Simulation summary

- tetragonal Cl3NpO [P4_2/mnm, #136]: r²SCAN+rVV10 shifted to the HSE06 gap zero-frequency electronic refractive index 2.00, ε∞ 4.00, 589 nm refractive index 2.09, Δn (long-wavelength limit) 0.002, birefringence at 589 nm 0.008, photon energy at which the direct absorption coefficient reaches 1 μm⁻¹ 2.70 eV
- LiCa2NS [P4/mmm]: r²SCAN shifted to the HSE06 gap zero-frequency electronic refractive index 2.23, ε∞ 4.96, 589 nm refractive index 2.42, Δn (long-wavelength limit) 0.173, birefringence at 589 nm 0.299, photon energy at which the direct absorption coefficient reaches 1 μm⁻¹ 2.16 eV
- primitive-mixed CuAu Cu2S4SnZn: r²SCAN shifted to the HSE06 gap zero-frequency electronic refractive index 2.82, ε∞ 7.96, 589 nm refractive index 2.98, Δn (long-wavelength limit) 0.128, birefringence at 589 nm 0.312, photon energy at which the direct absorption coefficient reaches 1 μm⁻¹ 1.07 eV [lab value: Cu2S4SnZn (I-4): refractive index 1.912 (at 193.7 nm, 300 K, spectroscopic ellipsometry), electronic permittivity 6.95 (Sellmeier extrapolation to infinite wavelength, spectroscopic ellipsometry)]
- kilchoanite (Ca3O7Si2): r²SCAN shifted to the HSE06 gap zero-frequency electronic refractive index 1.65, ε∞ 2.73, 589 nm refractive index 1.67, Δn (long-wavelength limit) 0.001, birefringence at 589 nm 0.001, Abbe number 64 [lab value: refractive index 1.65 (kilchoanite, at 589 nm, greatest principal value); Ca3O7Si2 (rankinite, P21/c): size of the birefringence 0.009 (single crystal, at 589 nm)]
- triclinic C19H16N2OS [P1, #1]: r²SCAN+rVV10 shifted to the HSE06 gap zero-frequency electronic refractive index 1.87, ε∞ 3.48, 589 nm refractive index 1.94, Δn (long-wavelength limit) 0.328, birefringence at 589 nm 0.409, Abbe number 13
- NaLi2InBr6 [R3]: r²SCAN+rVV10 shifted to the HSE06 gap zero-frequency electronic refractive index 1.88, ε∞ 3.55, 589 nm refractive index 1.94, Δn (long-wavelength limit) 0.004, birefringence at 589 nm 0.004, Abbe number 23
- KGa2PaBr8 [P2/m]: r²SCAN+rVV10 shifted to the HSE06 gap zero-frequency electronic refractive index 2.02, ε∞ 4.08, 589 nm refractive index 2.29, Δn (long-wavelength limit) 0.039, birefringence at 589 nm 0.413, photon energy at which the direct absorption coefficient reaches 1 μm⁻¹ 1.87 eV
- triclinic Ge4La12S28Sn [P1, #1]: r²SCAN shifted to the HSE06 gap zero-frequency electronic refractive index 2.52, ε∞ 6.35, 589 nm refractive index 2.69, Δn (long-wavelength limit) 0.012, birefringence at 589 nm 0.014, photon energy at which the direct absorption coefficient reaches 1 μm⁻¹ 2.53 eV
- monoclinic As6Ca3UY2 [C2/m, #12]: r²SCAN shifted to the HSE06 gap + spin-orbit coupling zero-frequency electronic refractive index 3.45, ε∞ 11.9, 589 nm refractive index 3.98, Δn (long-wavelength limit) 0.235, birefringence at 589 nm 0.220, photon energy at which the direct absorption coefficient reaches 1 μm⁻¹ 1.24 eV
- orthorhombic InNaO6Te2 [Pbca, #61]: r²SCAN shifted to the HSE06 gap zero-frequency electronic refractive index 1.97, ε∞ 3.87, 589 nm refractive index 2.02, Δn (long-wavelength limit) 0.018, birefringence at 589 nm 0.021, Abbe number 25
- monoclinic CuN4ReSr2 [P2_1/m, #11]: r²SCAN shifted to the HSE06 gap zero-frequency electronic refractive index 2.59, ε∞ 6.70, 589 nm refractive index 2.87, Δn (long-wavelength limit) 0.137, birefringence at 589 nm 0.182, photon energy at which the direct absorption coefficient reaches 1 μm⁻¹ 2.03 eV
- Ba3La2Cr2Ti3O15 [Cmmm]: r²SCAN+U shifted to the HSE06 gap zero-frequency electronic refractive index 2.27, ε∞ 5.14, 589 nm refractive index 2.36, Δn (long-wavelength limit) 0.030, birefringence at 589 nm 0.045, Abbe number 17
- RbYS2 [R-3m]: r²SCAN+rVV10 shifted to the HSE06 gap zero-frequency electronic refractive index 2.13, ε∞ 4.53, 589 nm refractive index 2.22, Δn (long-wavelength limit) 0.076, birefringence at 589 nm 0.095, Abbe number 16
- monoclinic HfNaSe4V [Cm, #8]: r²SCAN+rVV10 shifted to the HSE06 gap zero-frequency electronic refractive index 3.00, ε∞ 9.02, 589 nm refractive index 2.92, Δn (long-wavelength limit) 0.827, birefringence at 589 nm 0.568, photon energy at which the direct absorption coefficient reaches 1 μm⁻¹ 1.04 eV
- SrCaMgF6 [P-31c]: r²SCAN shifted to the HSE06 gap zero-frequency electronic refractive index 1.40, ε∞ 1.96, 589 nm refractive index 1.41, Δn (long-wavelength limit) 0.015, birefringence at 589 nm 0.015, Abbe number 110
- CsTl2U3S8 [Cm]: r²SCAN+rVV10 shifted to the HSE06 gap zero-frequency electronic refractive index 2.55, ε∞ 6.51, 589 nm refractive index 2.10, Δn (long-wavelength limit) 0.600, birefringence at 589 nm 1.325, photon energy at which the direct absorption coefficient reaches 1 μm⁻¹ 1.56 eV
- orthorhombic IO3Rb [Pmn2_1, #31]: r²SCAN shifted to the HSE06 gap zero-frequency electronic refractive index 1.87, ε∞ 3.51, 589 nm refractive index 1.93, Δn (long-wavelength limit) 0.119, birefringence at 589 nm 0.137, Abbe number 22
- Rb2NiPt2S4 [Fmmm]: r²SCAN+rVV10 shifted to the HSE06 gap zero-frequency electronic refractive index 2.45, ε∞ 5.98, 589 nm refractive index 2.76, Δn (long-wavelength limit) 0.147, birefringence at 589 nm 0.303, photon energy at which the direct absorption coefficient reaches 1 μm⁻¹ 2.12 eV
- tetragonal Ag2RbSbSe4 [I-42m, #121]: r²SCAN+rVV10 shifted to the HSE06 gap zero-frequency electronic refractive index 2.66, ε∞ 7.08, 589 nm refractive index 3.83, Δn (long-wavelength limit) 0.288, birefringence at 589 nm 0.856, photon energy at which the direct absorption coefficient reaches 1 μm⁻¹ 1.90 eV
- cuspidine-type Ga2La4O9: r²SCAN shifted to the HSE06 gap zero-frequency electronic refractive index 1.88, ε∞ 3.55, 589 nm refractive index 1.92, Δn (long-wavelength limit) 0.014, birefringence at 589 nm 0.015, Abbe number 41
- monoclinic AsPSe4 [C2/c, #15]: r²SCAN+rVV10 shifted to the HSE06 gap zero-frequency electronic refractive index 2.91, ε∞ 8.49, 589 nm refractive index 3.75, Δn (long-wavelength limit) 0.826, birefringence at 589 nm 1.565, photon energy at which the direct absorption coefficient reaches 1 μm⁻¹ 1.82 eV
- orthorhombic BBr6P [Pnma, #62]: r²SCAN+rVV10 shifted to the HSE06 gap zero-frequency electronic refractive index 1.95, ε∞ 3.80, 589 nm refractive index 2.01, Δn (long-wavelength limit) 0.122, birefringence at 589 nm 0.130, Abbe number 22
- monoclinic C6H16Br4N2Pb [P2_1/c, #14]: r²SCAN shifted to the HSE06 gap + spin-orbit coupling zero-frequency electronic refractive index 1.84, ε∞ 3.39, 589 nm refractive index 1.94, Δn (long-wavelength limit) 0.054, birefringence at 589 nm 0.096, photon energy at which the direct absorption coefficient reaches 1 μm⁻¹ 2.56 eV
- rhombohedral C2K2O6Pb [R-3m, #166]: r²SCAN shifted to the HSE06 gap zero-frequency electronic refractive index 1.72, ε∞ 2.96, 589 nm refractive index 1.75, Δn (long-wavelength limit) 0.150, birefringence at 589 nm 0.168, Abbe number 31